Simulation summary

[PET-OMat-S+D3(BJ) (machine-learned potential)] AlGa3As3Sb in #160, (0001)-plane biaxial strain: -2.4%: E_strained − E_unstrained = 12.37 meV/atom, mean in-plane stress σ∥ (positive = tensile) = -3.513 GPa